G0W0 from r2SCAN gives ZrSi2O6 [C2/c, No. 15] a calculated band gap by G0W0 of 8.28 eV. DFT-r2SCAN predicts that an interstitial C atom in ordered Ta0.4Nb0.6 [Fmmm, No. 69] has a binding energy of one added C atom of 1.19 eV, a volume that one added C atom takes up of 8.9 Å³ and a change of the cell's net moment with one C atom added of 0.00 μB. DFT-r2SCAN gives a (100) slab of Zr2NiGe [P21/m, No. 11] (no spin) a surface energy of 1.49 J/m2. HSE06 (on a learned potential's structures, which DFT didn't relax again where its forces were small, with any size correction from that potential's own relaxations, and in HSE06's lattice) predicts that Ba2V3O9 [P21, No. 4] (remark: here with no correction for the supercell's size) has a migration barrier for interstitial Cu along the easiest path, by HSE06 of 0.372 eV.